Simulation summary

CaMgSe2 [R3m]
functional: HSE
calculated band gap Eg: 3.08 eV

GaCo₃Sc₂ [R3̄m], at 5 GPa
functional: HSE03
calculated band gap Eg: 0.00 eV

Ta₂YGe₂ [I4/mmm]
functional: HSE
calculated band gap Eg: 0.00 eV

Cu₂AgAsO₄ [Pmn2₁]
functional: LDA
calculated band gap Eg: 0.00 eV

Al₂CoTi [P4/mmm]
functional: HSE
calculated band gap Eg: 0.00 eV

Tl₂Ba₂O₅ [Ima2], +2.4% biaxial strain in the (001) plane
functional: B1WC
calculated band gap Eg: 0.00 eV

GaHgBr₄ [P1̄], at 1.5 GPa
functional: r²SCAN+D3(BJ)
calculated band gap Eg: 2.75 eV

In4AlN5 [R3m]
functional: GW (G0W0@r²SCAN)
calculated band gap Eg: 0.67 eV

HfZr2SiO8 [I-42m], at 20 GPa
functional: HSE
calculated band gap Eg: 5.93 eV

NiIn₂AgSb₂ [F222]
functional: BEEF-vdW
calculated band gap Eg: 0.00 eV

CaZnSn [P63mc], at 1 GPa
functional: MS2
calculated band gap Eg: 0.00 eV

MgScTi [P4/nmm], on the lattice of MgScZr
functional: PBEsol+DMFT
calculated band gap Eg: 0.00 eV

Zr3TeS3Se2 [Cm]
functional: HSE
calculated band gap Eg: 0.50 eV

ScMn2Si2 [I4/mmm], on the lattice of DyMn2Si2
functional: GGA-PBEsol
calculated band gap Eg: 0.00 eV

Sc₂SbBi [P6₃/mmc], at 1 GPa
functional: GGA-PBEsol
calculated band gap Eg: 0.00 eV

PtTl₂Br₄Cl₂ [I4/mmm]
functional: r²SCAN+SOC
calculated band gap Eg: 1.34 eV